First-principles data

monoclinic SnAl$_8$O$_{14}$ [C2/m, #12] was studied in r2SCAN, where its bulk modulus equals 134 GPa.
hexagonal W$_3$VC$_4$ [P6$_3$/mmc, #194] was studied in r2SCAN, where its density equals 13.47 g/cm³, its energy above competing phases equals 55 meV/atom, its cohesive energy equals 7.61 eV/atom and its states at Fermi level equals 0.25 per eV per atom.
trigonal Al$_2$Mn$_3$Te$_6$ [P$\bar{3}$1c, #163] was studied in r2SCAN (remark: the magnetic order is undecided), where its largest atomic moment equals 4.37 μB, its magnetisation equals 0.48 T, its size of the spin polarisation at Fermi level equals 99 % and its lead of parallel spins over the best other order equals 0.0 meV per magnetic atom.
Within r2SCAN, the hexagonal Rh$_3$Y (11$\bar{2}$2) surface [P6$_3$/mmc, #194] is found to have a surface energy of 2.08 J/m2.